First-principles data

Q: What does r2SCAN give for an Bi atom occupying an Ti site in amorphous TiB$_{2}$ (mean of the per-site values) (remark: not checked against measurements; a learned potential made the glass; other atoms move most in some hops; sites were chosen for an easy hop of the host's atom)?
A: The jump barrier into an adjacent titanium vacancy is 1.56 eV.

Q: What does PBEsol on r2SCAN geometries give for an Ga atom occupying an Ti site in amorphous Ti$_{42}$Si$_{8}$N$_{50}$ (mean of the per-site values) (remark: not checked against measurements; a learned potential made the glass; sites were chosen for an easy hop of the host's atom)?
A: The jump barrier into an adjacent titanium vacancy is 0.57 eV.

Q: What does RPBE on r2SCAN geometries give for an Ge atom occupying an Ti site in amorphous Ti$_{35}$Al$_{15}$N$_{50}$ (mean of the per-site values) (remark: not checked against measurements; a learned potential made the glass; some hops don't start from their lowest state; sites were chosen for an easy hop of the host's atom)?
A: The jump barrier into an adjacent titanium vacancy is 0.40 eV.